Simulation summary

We ran DFT (LDA) on the (110) surface of zinc-blende ZnS [F-43m] (7.7 Å film) (remark: doubtful: it includes the strain energy of another functional's geometry) and found that its surface formation energy is 0.62 J/m^2. We ran DFT-HSE06 on substitutional chlorine on the oxygen site (Cl_O) (site 2 of 4) in SiGe3O8 [#5] (dopant: Cl, 12.5%) (remark: doubtful) and found that its computed widest DOS gap near the Fermi level E_F is 1.859 eV.